Computed values

When RbSrZnF6 [Imma] is calculated with DFT-r2SCAN, the largest spin moment within a sphere is 0.28 μB, the mean spin splitting in the top 1 eV of filled states is 0.010 eV, the mean spin splitting in the bottom 1 eV of empty states is 0.014 eV and the best other order less best altermagnet is 0.5 meV per magnetic atom.